Relaxed structures from a DFT study of interstitial O near the interface of amorphous Al2O3 on amorphous In3GaZn2O8

They can include metastable forms and reference structures, such as a clean host or a free molecule. Learned potentials proposed many of the starting structures, and made any amorphous part.

A periodic cell (Al52Ga10In30O159Zn20, charge -2), relaxed in r2SCAN:
271
Lattice="11 0 0 0 11 0 0 0 26.1985" pbc="T T T"
O 7.545 9.481 0.227
O 0.324 10.067 0.204
In 8.227 3.534 0.39
In 2.549 3.767 0.635
O 5.541 7.177 0.614
Zn 6.96 0.244 0.828
Zn 3.592 0.353 0.779
O 9.214 5.193 1.015
Ga 5.728 5.285 1.04
O 5.963 3.202 1.134
In 3.468 7.473 1.109
In 9.395 9.111 1.071
O 1.314 7.739 1.153
O 3.848 5.24 1.401
In 0.08 6.041 1.422
Zn 0.034 2.449 1.623
O 9.167 2.264 1.707
O 3.263 9.686 1.736
O 3.273 2.061 1.891
Zn 1.331 9.726 1.962
O 1.028 4.007 2.26
O 5.838 0.131 2.41
O 9.451 7.502 2.393
O 0.855 0.818 2.54
O 8.834 10.539 2.54
O 6.521 5.658 2.735
Zn 8.454 5.743 2.735
In 5.321 2.134 2.783
O 3.922 7.283 3.167
Zn 4.132 5.216 3.419
Ga 10.309 0.119 3.478
Ga 2.321 1.583 3.462
Zn 8.851 2.761 3.539
O 0.562 6.54 3.608
O 0.229 9.471 3.618
In 4.264 9.479 3.582
O 7.145 1.997 3.92
O 9.436 4.531 4.026
Ga 10.175 7.756 4.125
O 3.535 0.408 4.242
O 4.717 3.55 4.158
O 6.15 8.955 4.167
In 7.254 10.741 4.155
In 0.64 4.465 4.317
Zn 2.299 7.148 4.311
O 10.016 1.517 4.57
In 6.422 6.926 4.573
O 2.659 5.312 4.804
O 1.756 2.612 4.878
O 8.525 7.19 4.984
O 2.921 8.759 5.214
Zn 1.151 9.527 5.391
In 6.287 2.923 5.619
O 8.813 10.209 5.586
O 6.847 5.044 5.652
O 6.295 0.537 5.943
O 10.827 8.145 5.884
Zn 4.266 0.558 6.03
In 8.961 4.976 6.103
In 3.078 3.971 6.251
O 0.134 4.921 6.293
O 5.147 7.002 6.258
In 9.184 1.085 6.485
Zn 1.205 1.619 6.546
O 4.468 2.436 6.571
O 8.107 2.974 6.699
In 8.856 8.462 6.877
O 1.132 10.697 6.876
Zn 0.361 6.635 7.09
In 3.87 8.317 7.144
Zn 5.866 5.551 7.302
O 10.611 2.178 7.376
O 9.333 6.483 7.609
O 4.266 10.372 7.575
O 2.12 2.864 7.771
O 1.767 7.801 7.875
O 4.136 4.785 8.018
O 7.156 8.834 8.037
In 6.424 10.852 7.964
Ga 0.92 9.508 8.247
O 8.381 0.614 8.397
In 4.018 2.572 8.684
O 5.991 1.836 8.841
O 6.822 4.845 8.837
O 10.172 9.152 8.777
In 7.834 2.858 8.867
In 0.321 3.065 9.1
Zn 8.584 5.693 9.239
O 4.301 8.123 9.231
O 9.469 3.988 9.517
Zn 2.308 7.539 9.869
O 1.794 9.663 9.869
In 3.921 10.138 9.884
O 3.276 1.119 9.992
In 4.766 5.26 9.988
In 6.598 8.379 10.04
O 6.016 10.447 10.093
In 9.266 0.148 10.225
O 10.939 1.261 10.156
O 1.76 3.765 10.423
O 8.525 7.271 10.394
Ga 10.176 8.093 10.361
O 0.537 6.929 10.643
Zn 1.524 0.45 10.691
O 4.612 3.301 10.683
Zn 5.972 1.552 10.846
O 7.994 1.753 10.905
O 6.014 6.567 10.894
O 3.194 6.306 11.097
Ga 2.997 2.791 11.536
O 9.879 9.56 11.533
In 1.328 5.291 11.863
O 3.75 9.507 12.02
Zn 7.768 6.469 12.069
O 2.139 1.318 12.31
In 4.6 7.392 12.342
O 6.388 8.767 12.271
In 8.924 2.832 12.43
O 10.659 3.947 12.561
O 5.322 1.262 12.653
O 7.8 4.597 12.655
Zn 5.51 10.38 12.749
O 2.825 4.079 12.848
O 10.123 1.232 13.327
Ga 9.902 8.981 13.318
O 8.71 7.574 13.474
Ga 0.916 1.424 13.629
O 6.044 6.451 13.574
In 2.479 9.402 13.652
O 0.606 8.367 13.765
Al 6.761 4.922 14.003
O 0.898 5.648 14.017
O 3.395 7.533 14.027
Ga 5.981 2.022 14.176
O 7.795 2.144 14.2
O 5.488 3.782 14.337
Al 10.983 4.192 14.26
Zn 3.665 4.435 14.431
In 6.945 8.246 14.418
O 1.405 10.927 14.58
O 6.217 10.202 14.656
O 0.988 2.845 14.789
O 9.459 9.909 14.862
Al 0.738 7.065 14.968
In 9.207 1 15.249
O 9.703 4.395 15.46
O 7.299 5.553 15.606
O 3.076 9.342 15.789
O 5.323 1.508 15.901
O 10.201 7.199 15.891
Al 3.628 7.596 15.868
O 4.025 5.727 15.953
Al 8.983 5.904 16.104
O 5.583 7.638 16.056
O 1.906 6.84 16.248
Al 6.145 10.947 16.228
O 3.04 3.475 16.317
Al 9.738 8.904 16.306
Al 1.823 10.477 16.272
Al 5.714 5.842 16.542
Al 1.277 2.594 16.557
O 8.075 8.395 16.627
O 7.809 0.339 16.767
O 10.45 1.987 16.754
Al 2.401 5.162 16.76
O 2.101 1.084 16.894
Al 4.584 2.798 16.937
O 0.284 9.678 16.946
O 0.742 4.278 17.114
Al 9.806 3.603 17.256
O 5.686 4.151 17.335
O 5.503 9.835 17.441
Al 6.559 8.268 17.504
O 8.05 2.872 17.745
O 8.919 5.187 17.746
O 3.828 7.716 17.916
Al 7.265 4.419 18.138
O 6.595 6.393 18.055
Al 7.906 1.221 18.295
Al 4.077 9.372 18.347
O 2.581 10.226 18.282
O 4.226 1.958 18.435
O 2.576 5.282 18.512
Al 2.566 1.096 18.715
Al 0.814 9.598 18.679
O 1.463 2.534 18.82
Al 2.68 6.949 18.992
O 10.221 3.478 19.135
Al 1.094 4.345 19.072
O 6.488 0.624 19.19
O 1.304 7.993 19.203
O 9.3 0.879 19.344
O 6.835 8.562 19.272
O 10.123 9.082 19.288
Al 10.871 1.84 19.479
O 0.054 5.756 19.471
O 0.742 0.184 19.561
Al 7.199 6.829 19.726
O 7.464 4.697 19.907
Al 9.42 5.026 19.861
Al 10.635 7.433 19.925
Al 5.069 1.545 19.967
O 8.905 6.8 20.066
O 4.526 9.366 20.158
Al 6.37 10.022 20.278
Al 9.454 10.362 20.257
O 3.334 0.892 20.423
O 3.405 6.799 20.592
O 1.817 4.307 20.915
O 5.914 6.41 20.9
O 5.866 2.839 20.982
O 7.951 10.23 21.087
O 0.406 1.901 21.254
Al 6.126 4.644 21.303
Al 4.807 7.785 21.318
Al 0.921 0.193 21.435
O 5.549 0.37 21.397
Al 3.771 10.487 21.488
O 9.807 4.637 21.592
O 0.114 7.445 21.642
O 2.049 9.836 21.56
Al 2.914 5.495 21.657
O 10.381 10.413 21.742
O 6.146 8.79 22.013
Al 1.33 3.088 22.08
O 4.336 4.582 22.22
Al 6.477 1.689 22.298
Al 1.67 8.157 22.394
Al 0.07 5.752 22.491
O 3.591 8.294 22.599
O 8.139 2.286 22.681
Al 7.533 9.586 22.668
O 7.154 4.849 22.829
O 1.848 6.302 22.811
Al 8.793 4.088 22.94
O 2.722 2.407 23.008
O 0.593 4.037 23.325
O 3.95 10.919 23.304
O 0.969 0.419 23.447
Al 10.43 10.017 23.438
Al 4.108 3.391 23.505
O 8.957 8.912 23.485
O 7.007 0.092 23.584
O 5.554 2.38 23.69
O 9.785 5.884 23.754
Al 2.608 0.852 23.88
O 0.717 8.813 23.867
O 4.968 6.446 24.085
Al 6.515 5.766 24.221
Al 4.106 7.914 24.22
Al 8.497 1.498 24.258
Al 9.216 7.379 24.41
Al 5.381 10.807 24.356
O 9.793 0.328 24.583
O 9.299 3.362 24.589
O 7.517 7.12 24.833
O 5.341 9.106 24.83
Al 0.026 3.858 24.957
O 3.974 3.394 25.289
Al 0.494 0.615 25.37
O 2.779 8.046 25.352
O 2.314 0.62 25.562
Al 5.647 2.58 25.593
O 6.56 4.621 25.569
Al 0.984 8.406 25.625
O 7.426 1.787 25.658
O 5.152 0.768 25.832
O 10.23 7.759 25.796
Al 6.515 8.217 25.822
O 0.42 2.341 25.858
O 0.978 4.964 25.956

A periodic cell (Al52Ga10In30O159Zn20, charge -1, net moment 1 μB), relaxed in r2SCAN:
271
Lattice="11 0 0 0 11 0 0 0 26.1985" pbc="T T T"
O 7.535 9.473 0.242
O 0.323 10.065 0.214
In 8.241 3.529 0.381
In 2.544 3.76 0.632
O 5.547 7.169 0.639
Zn 6.933 0.241 0.801
Zn 3.587 0.348 0.773
O 9.206 5.194 1.029
Ga 5.725 5.273 1.046
O 5.955 3.201 1.147
In 3.47 7.463 1.11
In 9.395 9.12 1.064
O 1.315 7.734 1.167
O 3.842 5.232 1.411
In 0.071 6.042 1.419
Zn 0.043 2.445 1.622
O 9.177 2.266 1.716
O 3.258 9.686 1.742
O 3.273 2.056 1.9
Zn 1.324 9.717 1.963
O 1.034 3.996 2.282
O 5.843 0.131 2.413
O 9.428 7.515 2.402
O 8.844 10.547 2.545
O 0.853 0.816 2.567
Zn 8.439 5.752 2.732
In 5.312 2.136 2.791
O 6.507 5.642 2.758
O 3.917 7.275 3.18
Zn 4.102 5.204 3.416
Ga 10.312 0.116 3.496
Ga 2.326 1.578 3.467
Zn 8.857 2.764 3.534
O 0.541 6.532 3.622
O 0.226 9.464 3.626
In 4.246 9.473 3.581
O 7.144 2.009 3.92
O 9.432 4.533 4.032
Ga 10.156 7.759 4.122
In 7.247 10.721 4.103
O 3.57 0.424 4.246
O 4.684 3.543 4.193
O 6.12 8.96 4.21
In 0.626 4.463 4.329
Zn 2.282 7.148 4.302
O 10.017 1.513 4.61
In 6.384 6.917 4.564
O 2.629 5.31 4.819
O 1.752 2.592 4.899
O 8.501 7.156 4.991
O 2.902 8.761 5.216
Zn 1.129 9.508 5.399
O 8.82 10.149 5.523
In 6.306 2.929 5.623
O 6.82 5.029 5.668
O 10.812 8.117 5.886
Zn 4.33 0.544 6.014
O 6.404 0.569 5.971
In 8.93 5.034 6.077
In 3.124 3.934 6.208
O 0.102 4.85 6.344
O 5.13 6.985 6.263
In 9.04 1.031 6.419
Zn 1.208 1.594 6.533
O 4.495 2.408 6.593
O 8.167 2.99 6.696
In 8.843 8.454 6.875
O 1.064 10.705 6.868
Zn 0.352 6.61 7.092
In 3.86 8.316 7.135
Zn 5.857 5.554 7.32
O 10.561 2.113 7.408
O 4.29 10.366 7.548
O 9.334 6.494 7.612
O 2.095 2.858 7.75
O 1.744 7.807 7.868
O 4.132 4.756 8.021
O 7.158 8.836 8.049
In 6.416 10.849 7.991
Ga 0.903 9.512 8.251
O 8.39 0.613 8.372
In 4.032 2.581 8.69
O 6.839 4.841 8.833
O 10.155 9.173 8.79
O 6.017 1.849 8.856
In 7.854 2.871 8.867
In 0.385 3.221 9.082
Zn 8.574 5.718 9.24
O 4.278 8.122 9.219
O 9.51 4.02 9.447
O 0.01 1.234 9.803
Zn 2.307 7.549 9.864
O 1.79 9.684 9.86
In 3.926 10.121 9.902
O 3.316 1.109 9.966
In 4.745 5.276 9.995
In 6.623 8.39 10.062
O 6.021 10.452 10.098
In 9.314 0.156 10.185
O 1.808 3.83 10.422
O 8.537 7.28 10.408
Ga 10.184 8.109 10.374
Zn 1.545 0.513 10.603
O 0.541 6.937 10.633
O 4.618 3.314 10.686
Zn 6.003 1.541 10.847
O 8.06 1.763 10.877
O 6.017 6.572 10.878
O 3.197 6.33 11.109
O 9.91 9.598 11.525
Ga 3.018 2.836 11.559
In 1.341 5.332 11.893
O 3.758 9.518 12.023
Zn 7.772 6.485 12.088
O 2.063 1.377 12.23
O 6.397 8.777 12.264
In 4.62 7.401 12.351
In 8.917 2.835 12.465
O 10.675 3.929 12.547
O 5.337 1.273 12.643
O 7.81 4.603 12.655
Zn 5.515 10.385 12.767
O 2.833 4.107 12.868
O 10.123 1.216 13.303
Ga 9.915 9.015 13.319
O 8.723 7.61 13.46
Ga 0.912 1.428 13.623
O 6.08 6.467 13.561
In 2.487 9.386 13.655
O 0.609 8.375 13.765
Al 6.771 4.929 14.005
O 0.871 5.664 14.005
O 3.406 7.52 14.025
Ga 5.98 2.027 14.182
O 7.797 2.14 14.203
O 5.495 3.789 14.32
Al 10.984 4.192 14.253
In 6.967 8.258 14.44
Zn 3.675 4.44 14.458
O 1.441 10.943 14.559
O 6.218 10.21 14.656
O 0.994 2.847 14.78
O 9.471 9.923 14.868
Al 0.727 7.074 14.974
In 9.209 1.003 15.259
O 9.703 4.39 15.45
O 7.303 5.56 15.605
O 3.076 9.337 15.777
O 5.321 1.514 15.897
O 10.192 7.205 15.895
Al 3.632 7.595 15.873
O 4.032 5.73 15.964
Al 8.989 5.895 16.107
O 5.587 7.64 16.055
O 1.906 6.836 16.238
Al 6.143 10.952 16.233
O 3.044 3.48 16.314
Al 9.738 8.912 16.315
Al 1.834 10.482 16.267
Al 1.28 2.596 16.555
Al 5.721 5.846 16.554
O 8.066 8.418 16.616
O 10.454 1.988 16.742
O 7.806 0.344 16.768
Al 2.399 5.164 16.767
O 2.108 1.089 16.887
Al 4.586 2.802 16.943
O 0.292 9.683 16.937
O 0.742 4.278 17.11
Al 9.809 3.599 17.262
O 5.694 4.152 17.335
O 5.5 9.837 17.441
Al 6.559 8.274 17.509
O 8.055 2.868 17.748
O 8.922 5.182 17.744
O 3.827 7.718 17.915
Al 7.271 4.413 18.145
O 6.603 6.4 18.058
Al 7.907 1.218 18.302
O 2.585 10.228 18.272
O 4.227 1.96 18.436
Al 4.079 9.373 18.356
O 2.575 5.283 18.515
Al 2.567 1.095 18.714
Al 0.817 9.598 18.673
O 1.463 2.531 18.815
Al 2.684 6.949 18.997
O 10.224 3.475 19.137
Al 1.096 4.343 19.078
O 6.488 0.624 19.195
O 1.306 7.994 19.201
O 9.305 0.874 19.344
O 6.838 8.566 19.275
O 10.123 9.08 19.276
Al 10.874 1.837 19.486
O 0.057 5.753 19.475
O 0.749 0.181 19.56
Al 7.203 6.833 19.731
O 7.468 4.696 19.911
Al 9.423 5.024 19.87
Al 10.639 7.432 19.926
Al 5.07 1.546 19.969
O 8.909 6.799 20.068
O 4.528 9.366 20.163
Al 6.373 10.024 20.286
Al 9.455 10.355 20.256
O 3.339 0.89 20.421
O 3.408 6.798 20.595
O 1.823 4.302 20.916
O 5.918 6.413 20.904
O 5.864 2.844 20.983
O 7.955 10.227 21.093
O 0.41 1.895 21.257
Al 6.127 4.647 21.308
Al 4.808 7.785 21.322
Al 0.923 0.186 21.433
O 5.552 0.373 21.405
Al 3.775 10.49 21.49
O 9.809 4.634 21.6
O 0.118 7.445 21.643
O 2.056 9.835 21.567
Al 2.915 5.493 21.659
O 10.386 10.402 21.741
O 6.144 8.793 22.021
Al 1.335 3.083 22.081
O 4.339 4.586 22.229
Al 6.473 1.698 22.297
Al 1.673 8.153 22.398
Al 0.072 5.751 22.496
O 3.593 8.283 22.607
O 8.137 2.279 22.686
Al 7.538 9.581 22.672
O 7.156 4.845 22.834
O 1.849 6.298 22.815
Al 8.793 4.077 22.943
O 2.725 2.4 23.01
O 0.6 4.033 23.327
O 3.951 10.913 23.309
Al 10.433 10.009 23.437
O 0.965 0.415 23.454
Al 4.106 3.39 23.508
O 8.959 8.905 23.493
O 7.016 0.085 23.6
O 5.554 2.379 23.696
O 9.797 5.881 23.766
Al 2.607 0.845 23.88
O 0.718 8.807 23.875
O 4.971 6.44 24.116
Al 6.519 5.757 24.229
Al 4.105 7.907 24.227
Al 8.479 1.469 24.256
Al 9.22 7.372 24.417
Al 5.382 10.799 24.357
O 9.789 0.317 24.588
O 9.299 3.361 24.595
O 7.522 7.109 24.847
O 5.338 9.1 24.843
Al 0.026 3.855 24.954
O 3.972 3.392 25.294
Al 0.491 0.612 25.366
O 2.779 8.04 25.363
O 2.312 0.617 25.564
Al 5.648 2.586 25.595
O 6.56 4.606 25.577
Al 0.985 8.401 25.629
O 7.425 1.786 25.666
O 5.153 0.765 25.836
O 10.233 7.752 25.81
Al 6.512 8.205 25.828
O 0.423 2.339 25.863
O 0.972 4.957 25.969

A periodic cell (Al52Ga10In30O159Zn20, charge -2), relaxed in r2SCAN:
271
Lattice="11 0 0 0 11 0 0 0 26.1985" pbc="T T T"
O 7.533 9.48 0.226
O 0.324 10.072 0.198
In 8.235 3.532 0.371
In 2.543 3.759 0.625
O 5.543 7.176 0.621
Zn 6.927 0.24 0.808
Zn 3.581 0.353 0.766
O 9.207 5.198 1.006
Ga 5.722 5.28 1.034
O 5.949 3.197 1.128
In 3.465 7.47 1.095
O 1.307 7.737 1.146
In 9.386 9.115 1.067
O 3.841 5.235 1.397
In 0.074 6.037 1.408
Zn 0.032 2.441 1.61
O 9.165 2.268 1.703
O 3.258 9.684 1.728
O 3.266 2.055 1.894
Zn 1.323 9.722 1.958
O 1.024 4 2.257
O 5.832 0.129 2.411
O 9.423 7.508 2.401
O 0.846 0.814 2.544
O 8.841 10.537 2.55
O 6.511 5.644 2.738
Zn 8.445 5.733 2.723
In 5.317 2.136 2.783
O 3.91 7.277 3.159
Zn 4.114 5.203 3.41
Ga 10.313 0.108 3.493
Ga 2.312 1.575 3.467
Zn 8.85 2.749 3.537
O 0.543 6.531 3.601
O 0.232 9.46 3.627
In 4.256 9.47 3.575
O 7.142 1.992 3.916
O 9.428 4.524 4.015
Ga 10.159 7.75 4.123
In 7.253 10.726 4.147
O 3.521 0.393 4.241
O 4.696 3.54 4.176
O 6.14 8.94 4.168
In 0.63 4.457 4.314
Zn 2.28 7.141 4.286
O 10.031 1.515 4.588
In 6.403 6.904 4.568
O 2.643 5.308 4.803
O 1.747 2.599 4.893
O 8.51 7.156 5.006
O 2.9 8.74 5.212
Zn 1.134 9.508 5.414
In 6.299 2.885 5.635
O 6.836 5.007 5.647
O 8.816 10.186 5.577
O 6.3 0.522 5.935
O 10.797 8.122 5.889
Zn 4.268 0.533 6.019
In 8.94 4.986 6.088
In 3.118 3.944 6.216
O 0.101 4.896 6.29
O 5.156 6.974 6.267
In 9.225 1.056 6.491
Zn 1.18 1.643 6.583
O 4.472 2.402 6.58
O 8.145 2.948 6.694
In 8.844 8.428 6.879
O 1.034 10.702 6.881
Zn 0.336 6.607 7.095
In 3.846 8.277 7.128
Zn 5.904 5.532 7.317
O 10.604 2.128 7.527
O 4.272 10.323 7.533
O 9.33 6.44 7.661
O 2.122 2.897 7.771
O 1.702 7.809 7.864
O 4.168 4.764 8.003
In 6.42 10.814 7.951
O 7.168 8.793 8.053
Ga 0.876 9.511 8.269
O 8.39 0.561 8.365
In 4.023 2.567 8.697
O 5.997 1.807 8.824
In 7.856 2.8 8.841
O 6.891 4.78 8.814
O 10.133 9.162 8.862
In 0.398 3.087 9.174
O 4.195 8.09 9.212
Zn 8.597 5.646 9.316
O 9.468 3.896 9.76
Zn 2.257 7.538 9.835
In 3.908 10.107 9.833
O 3.281 1.07 9.914
O 1.745 9.716 9.879
In 4.728 5.266 9.973
In 6.736 8.377 10.095
O 6.006 10.408 10.056
In 9.323 0.068 10.168
O 10.89 1.364 10.372
O 1.865 3.826 10.449
Ga 10.159 8.048 10.449
O 8.538 7.181 10.511
Zn 1.565 0.539 10.697
O 4.649 3.297 10.681
O 0.554 6.923 10.683
Zn 5.995 1.517 10.832
O 6.021 6.56 10.82
O 8.004 1.655 10.854
O 3.189 6.336 11.068
O 9.833 9.531 11.582
Ga 3.075 2.922 11.659
In 9.269 2.888 11.938
In 1.427 5.345 11.968
O 3.711 9.572 12.008
Zn 7.557 6.207 12.246
In 4.558 7.504 12.213
O 6.346 8.823 12.221
O 2.196 1.427 12.32
O 10.946 3.857 12.529
O 5.358 1.314 12.661
O 8.115 4.451 12.803
Zn 5.459 10.427 12.774
O 3.057 4.248 12.932
O 10.095 1.314 13.303
Ga 9.816 8.94 13.369
O 5.868 6.405 13.457
O 8.613 7.552 13.519
Ga 0.912 1.468 13.6
In 2.413 9.375 13.625
O 0.545 8.347 13.781
Zn 4.447 5.05 13.928
O 3.377 7.533 13.97
O 0.775 5.637 14.057
Ga 5.943 2.066 14.207
Al 10.936 4.135 14.277
In 6.79 8.168 14.286
O 7.771 2.261 14.464
O 5.853 3.855 14.502
Al 7.719 4.13 14.515
O 1.373 10.932 14.525
O 6.217 10.174 14.637
O 0.973 2.822 14.822
O 9.418 9.913 14.911
Al 0.709 7.054 14.998
In 9.261 1.039 15.254
O 9.481 4.156 15.322
O 7.401 5.61 15.611
O 3.075 9.345 15.743
Al 3.631 7.593 15.835
O 5.28 1.474 15.897
O 4.069 5.736 15.88
O 10.247 7.246 15.975
O 5.63 7.628 16.015
O 1.944 6.84 16.208
Al 1.832 10.495 16.215
Al 6.152 10.941 16.202
O 3.002 3.447 16.419
Al 5.76 5.769 16.419
Al 9.782 8.959 16.356
Al 8.754 6.409 16.451
Al 1.309 2.608 16.588
Al 2.459 5.135 16.637
O 7.823 0.285 16.767
O 10.454 1.969 16.814
O 8.192 8.175 16.809
O 2.111 1.066 16.874
Al 4.559 2.803 16.915
O 0.318 9.721 16.937
O 0.658 4.312 17.024
Al 9.799 3.64 17.18
O 5.693 4.138 17.322
O 5.528 9.813 17.415
Al 6.524 8.232 17.511
O 8.041 2.877 17.725
O 8.926 5.205 17.755
O 3.856 7.729 17.878
O 6.603 6.373 18.02
Al 7.251 4.41 18.146
Al 7.907 1.218 18.271
Al 4.096 9.379 18.337
O 2.612 10.234 18.288
O 4.241 1.945 18.424
O 2.546 5.296 18.42
Al 2.576 1.106 18.687
O 1.459 2.556 18.741
Al 0.853 9.62 18.663
Al 2.683 6.946 18.925
Al 1.076 4.372 18.991
O 10.222 3.503 19.104
O 6.493 0.618 19.181
O 1.315 8.003 19.17
O 10.137 9.103 19.25
O 9.294 0.888 19.333
O 6.799 8.539 19.273
Al 10.864 1.857 19.406
O 0.755 0.207 19.525
O 0.059 5.778 19.453
Al 7.191 6.81 19.721
Al 9.43 5.037 19.832
O 7.455 4.715 19.905
Al 10.643 7.453 19.898
Al 5.073 1.55 19.952
O 8.905 6.817 20.028
O 4.525 9.38 20.15
Al 9.456 10.371 20.234
Al 6.369 10.023 20.268
O 3.325 0.917 20.419
O 3.409 6.8 20.537
O 1.826 4.311 20.865
O 5.908 6.413 20.9
O 5.865 2.847 20.971
O 7.955 10.212 21.067
O 0.409 1.917 21.205
Al 6.112 4.649 21.303
Al 4.798 7.793 21.289
Al 0.924 0.214 21.393
O 5.549 0.378 21.387
O 2.048 9.848 21.544
Al 3.767 10.508 21.468
O 9.795 4.656 21.573
Al 2.909 5.502 21.607
O 0.105 7.469 21.619
O 10.389 10.425 21.715
Al 1.332 3.102 22.035
O 6.134 8.797 22.009
O 4.328 4.595 22.205
Al 6.468 1.7 22.285
Al 1.664 8.164 22.371
Al 0.062 5.765 22.464
O 3.582 8.275 22.581
O 8.133 2.286 22.669
Al 7.532 9.584 22.653
O 7.149 4.849 22.825
O 1.841 6.304 22.767
Al 8.79 4.086 22.919
O 2.715 2.417 22.99
O 0.589 4.039 23.293
O 3.943 10.921 23.29
O 0.96 0.429 23.432
Al 10.437 10.028 23.41
Al 4.097 3.403 23.491
O 8.96 8.92 23.47
O 7.005 0.091 23.576
O 5.546 2.389 23.679
O 9.796 5.899 23.742
Al 2.6 0.861 23.859
O 0.715 8.817 23.854
O 4.964 6.438 24.107
Al 8.484 1.487 24.243
Al 6.516 5.765 24.219
Al 4.098 7.906 24.204
Al 5.374 10.801 24.339
Al 9.217 7.389 24.397
O 9.788 0.328 24.568
O 9.297 3.371 24.573
O 7.517 7.123 24.824
O 5.33 9.102 24.822
Al 0.029 3.859 24.928
O 3.967 3.396 25.279
O 2.772 8.043 25.341
Al 0.49 0.618 25.352
O 2.312 0.628 25.544
O 7.421 1.79 25.646
Al 5.64 2.582 25.581
O 6.562 4.62 25.57
Al 0.978 8.412 25.614
O 5.148 0.764 25.819
O 0.415 2.344 25.845
O 10.223 7.767 25.793
Al 6.507 8.214 25.812
O 0.976 4.959 25.944
